Calculated properties

| Compound | Symmetry | Case | Functional | Remark | Result |
|---|---|---|---|---|---|
| excess Rh atom in non-crystalline Hf2Si2O5N2 | - | EF at midgap | r2SCAN+rVV10 on r2SCAN geometries | not checked against measurements; a learned potential made the glass | ground-state charge state 0.00 e |
| Ga1 P1 | F-43m | Ni substituting for Ga at the Ga core of a 30° Shockley partial, Burgers vector 1/6⟨112⟩, line along ⟨110⟩, glide plane (111), core structure: glide set, with its core atoms paired along the line, one defect per 15.4 Å of line | HSE06 on r2SCAN geometries | not checked against measurements | most stable charge state at the dislocation core with the Fermi level at mid-gap 0.00 e; lowest-formation-energy charge state in the bulk crystal, EF at midgap -1 e; core-site defect level (+2/0) above bulk Ev 0.74 eV; core-site defect level (0/-1) above bulk Ev 1.61 eV; charge transition level ε(0/-1) in the bulk, relative to the VBM 0.38 eV; charge transition level ε(-1/-2) in the bulk, relative to the VBM 1.64 eV |
| C1 Si1 | P63mc | Nb_Si at the Si core of the basal-plane 90° Shockley partial dislocation, 4H polytype, Burgers vector 1/3⟨1-100⟩, line along ⟨11-20⟩, glide plane (0001), core structure: glide set, with the double-period reconstruction, one defect per 12.3 Å of line | HSE06 on r2SCAN geometries | not checked against measurements | most stable charge state at the dislocation core with the Fermi level at mid-gap 1 e; lowest-formation-energy charge state in the bulk crystal, EF at midgap 1 e; core-site defect level (+1/0) above bulk Ev 1.59 eV; core-site defect level (0/-1) above bulk Ev 2.64 eV; charge transition level ε(+1/0) in the bulk, relative to the VBM 2.09 eV; charge transition level ε(0/-1) in the bulk, relative to the VBM 2.82 eV |
| excess In atom in non-crystalline TiO2 | - | EF at midgap | DFT (r2SCAN) | not checked against measurements; a learned potential made the glass | ground-state charge state 3 e |
| Ni interstitial in hydrogenated amorphous silicon carbonitride (a-SiCN:H, 21 at.% H) | - | EF at midgap | r2SCAN+rVV10 on r2SCAN geometries | not checked against measurements; the glass is a bond-switching model; the guest binds to a flaw of the glass in some cells | ground-state charge state 0.00 e |
| borosilicate glass with 4 B per 15 Si and one extra Rh atom | - | EF at midgap | HSE06 on r2SCAN geometries | not checked against measurements; the glass is a bond-switching model | ground-state charge state 1 e |
| excess Al atom in non-crystalline GeSe | - | EF at midgap | HSE06 on r2SCAN geometries | not checked against measurements; a learned potential made the glass | ground-state charge state 1 e |
| In1 P1 | F-43m | Ti substituting for In at the P core of a 30° Shockley partial, Burgers vector 1/6⟨112⟩, line along ⟨110⟩, glide plane (111), core structure: glide set, with its core atoms paired along the line, one defect per 16.7 Å of line | HSE06 on r2SCAN geometries | not checked against measurements | most stable charge state at the dislocation core with the Fermi level at mid-gap 0.00 e; lowest-formation-energy charge state in the bulk crystal, EF at midgap 0.00 e; core-site defect level (0/-1) above bulk Ev 1.16 eV; charge transition level ε(+1/0) in the bulk, relative to the VBM 0.59 eV |
| an extra Rh atom in amorphous As2Se3 | - | Fermi level at mid-gap | DD-PBE0 on r2SCAN geometries | the same calculation in r2SCAN missed its lab check; a learned potential made the glass; no lower charge was tried; the guest binds to a flaw of the glass in some cells | ground-state charge state -1 e |
| extra W atom in amorphous hydrogenated SiC (SiC:H) containing 42% H | - | EF at midgap | HSE06 on r2SCAN geometries | not checked against measurements; the glass is a bond-switching model; no lower charge was tried | ground-state charge state 0.00 e |